DFT results

With DFT-r2SCAN, we obtain for the neutral v_Pd defect (site 2 of 5) in Mg3Pd12Ag (P4/mmm) (32-atom cell, from the pure elements) a formation energy of 1.1 eV.
Calculations on the (110) surface of LiBa2RuO6 (Fm-3m) (5.6 Å film) with DFT-HSE06 yield a calculated band gap of 1.3 eV.
Calculations on Mg4AgAu5InHg (P2/m) with r2SCAN+SOC yield a density of states within about 0.4 eV of the Fermi level of 0.246 states/eV per atom.
With SCAN+rVV10, we obtain for K2TaNbO6 (Fm-3m) a formation energy of -2.9 eV per atom.
With PET-OMAD-S (machine-learned potential), we obtain for the Cd_Zn defect in Mo3Zn (Pm-3n) (1 in 8) a substitution energy of 1.2 eV.
Calculations on K4Ag2SbBi (Amm2) with optB88-vdW yield a calculated widest gap near the Fermi level of 1.022 eV and a calculated gap between filled and empty levels of 1.022 eV.
Calculations on the (101) surface of Zr4AuGa (P4/mcc) (4.2 Å film) with DFT-PBEsol yield a surface energy of 1.8 J/m².
Calculations on the Pb_Mg defect in Mg4As3 (I-43d) (1 in 16) with PBEsol+SOC yield a substitution energy of 1.4 eV.
With DFT-r2SCAN, we obtain for Mg substituting for Zn (5-fold site) in Ca3Cu3Zn8 (C2/m) (1 in 16) a substitution energy of 0.4 eV.
Calculations on Sn substituting for Pt in PtIn2 (Fm-3m) (12.5% Sn) with DFT-r2SCAN yield a density of states within about 0.4 eV of the Fermi level of 0.353 states/eV per atom.
Calculations on a film, in (001) orientation, of MgScPt (about 8 Å thick (on the ordered crystal's own axes), with Ti for the outermost Sc) with DFT-PBEsol yield a work function of 4.0 eV.
With r2SCAN+rVV10, we obtain for the Y_Bi defect in GeBi2Te4 (R-3m) (25% Y) (remark: doubtful) a lattice constant c of 41.87 Å.
With DFT-PBEsol, we obtain for Ti5VC2N4 (Cm) a density of states within about 0.4 eV of the Fermi level of 0.385 states/eV per atom.
With DFT-PBEsol, we obtain for Ba2PtAl (R3m) (remark: without LO-TO splitting) a highest zone-center phonon frequency of 275 cm⁻¹.
Calculations on a neutral Co vacancy (site 2 of 2) in Co4PtAl5 (P4/mmm) (40-atom cell) with BLYP yield a density of states within about 0.4 eV of the Fermi level of 0.428 states/eV per atom.
With HISS, we obtain for the (110) facet of Ba2CaRuO6 (Fm-3m) (8.8 Å film) (remark: not the ground state; doubtful: the run may have ended in a false, metastable or unconverged electronic or spin state) a calculated band gap of 0.0 eV.
Calculations on InGa2AlAs4 (I-4) with DFT-PBEsol yield a volume of 24 Å³ per atom.
With r2SCAN-L, we obtain for the Pt_Au defect (site 4 of 7) in Au13Cu3 (Amm2) (1 in 26) a density of states within about 0.4 eV of the Fermi level of 0.280 states/eV per atom.
Calculations on the (100) facet of LaAuInGa2 (Imm2) (8.7 Å film) with DFT-PBEsol yield a density of states within about 0.2 eV of the Fermi level of 0.640 states/eV per atom.
Calculations on a film, in (100) orientation, of CaPt2Ga2 (about 8 Å thick (on the ordered crystal's own axes)) with DFT-PBEsol yield a lattice constant a of 4.092 Å, a lattice constant b of 11.17 Å, a mean distance to the nearest neighbour of 2.605 Å and a height between the outermost atoms of 6.209 Å.
Calculations on the (110) facet of platinum digermanide (Pnnm) (8.5 Å film) with DFT-r2SCAN yield a surface energy of 1.1 J/m².
With DFT-HSE06, we obtain for the (110) facet of full-Heusler MnCu2In (4.3 Å film) a net magnetic moment of 1.2 μB per atom.
With HISS+SOC, we obtain for ordered Si0.5Ge0.25Sn0.25 (P2/m) a calculated band gap of 0.3 eV.
With HSEsol, we obtain for Ca5Ag4Zn (P4/mmm) a calculated band gap of 0.0 eV.